Computed values

r2SCAN meta-GGA predicts that aluminum orthoniobate (P2/c) has an average electron effective mass of 1.45 mₑ.
r²SCAN+SOC gives Mg₂Se₂TeZn (I4̄m2) an average electron effective mass of 0.19 mₑ.
r2SCAN meta-GGA predicts that AsAu₂PSr₄ (P2/m) (remark: doubtful) has an average electron effective mass of 0.26 mₑ.
rVV10 gives GeIn₂S₆Si (Cm) an average electron effective mass of 0.40 mₑ.